PBEsol predicts that the point defect Mn_{Al} (13-fold site) in triclinic Al2Fe3Si3 (P-1, #2) (1 of 8 replaced) has a net spin magnetisation per cell of 4 Bohr magnetons and a largest on-site spin moment of 2.888 Bohr magnetons. r2SCAN+SOC predicts that tetragonal Ba2O (P4/nmm, #129) has a calculated electronic band gap of 0.00 eV. r2SCAN gives hexagonal TeZn (11-20) (P6_422, #181) (9.2 Å thick) an ionization energy of 4.95 eV. Experimentally, TeZn (F-43m) has an ionisation energy of 5.79 eV. HSE06 gives the point defect Al_{Si} in tetragonal Si2Y3 (P4/mbm, #127) (dopant: Al, 12.5%) a N(E) within ~0.4 eV of EF of 0.609 states/eV per atom. PBEsol gives cubic I6Rb2Re (Fm-3m, #225) (remark: not the ground state; without LO-TO splitting) a top zone-centre optical mode of 164 cm⁻¹. r2SCAN gives tetragonal Hg5Se2Te3 (100) (I-4m2, #119) (9.0 Å thick) a surface energy per unit area of 0.14 J/m2. r2SCAN predicts that trigonal Ca2CuNi3Si2 (11-20) (P3m1, #156) (7.9 Å thick) has a surface energy per unit area of 1.51 J/m2. HSE06 predicts that the point defect Br_{Te} (next to 6 Pb) in trigonal Pb2SSnTe2 (P3m1, #156) (1 of 8 replaced) (remark: doubtful: the cells may differ in a second way, such as a distortion that only some of them made, so their differences needn't come from the stated change) has a calculated largest energy gap near the Fermi level of 0.629 eV and a calculated HOMO-LUMO gap of 0.000 eV.